## Ti diffusion in bulk hcp Ru
DFT-r2SCAN results
remark: this method missed its lab check
migration barrier of the Ti_Ru–V_Ru complex: 2.29 eV